[r2SCAN+D3(BJ)] Sr3P4 in Cc, S substituting for P (8-fold site), 1 in 16: net spin magnetization integrated over the cell = 1 μB, largest on-site spin moment = 0.184 μB
[r2SCAN+rVV10] GaAl2B2N5 in R3m, silicon replacing boron (Si_B) (site 2 of 2), 25% Si-doped (remark: doubtful): net spin magnetization integrated over the cell = 0.062 μB, largest on-site spin moment = 0.015 μB
[r2SCAN+rVV10] manganese selenide (MnSe) in C2/m, neutral interstitial nitrogen atom (N_i), biaxially strained by +2% in the (11-20) plane, cell of 36 atoms (remark: doubtful: the moment doesn't fit the electron count, so bands are partly filled on this k-mesh): net spin magnetization integrated over the cell = 0.542 μB, largest on-site spin moment = 4.308 μB
[r²SCAN] MgZn5O6 in Cm, iron replacing zinc (Fe_Zn) (site 3 of 5), 10% Fe-doped (remark: doubtful: the moment doesn't fit the electron count, so bands are partly filled on this k-mesh): net spin magnetization integrated over the cell = 4.272 μB, largest on-site spin moment = 3.364 μB
[rev-vdW-DF2] ZrSnS3Se in P3m1, neutral selenium-site vacancy (V_Se), 24-atom supercell (remark: doubtful: the moment doesn't fit the electron count, so bands are partly filled on this k-mesh): net spin magnetization integrated over the cell = 1.335 μB, largest on-site spin moment = 0.199 μB
[PBE] chalcopyrite CuBS2, iodine replacing sulfur (I_S), 1 in every 16 substituted: net spin magnetization integrated over the cell = 1 μB, largest on-site spin moment = 0.071 μB
[PW91] Mg4CdCuO6 in P2/m, nitrogen replacing oxygen (N_O) (site 1 of 4), 8.33% N-doped (remark: doubtful: the moment doesn't fit the electron count, so bands are partly filled on this k-mesh): net spin magnetization integrated over the cell = 1.904 μB, largest on-site spin moment = 0.643 μB
[r2SCAN+D3(BJ)-ATM] wolframite-type scandium tantalate in P2/c, neutral scandium-site vacancy (V_Sc), 24-atom supercell: net spin magnetization integrated over the cell = 3 μB, largest on-site spin moment = 0.799 μB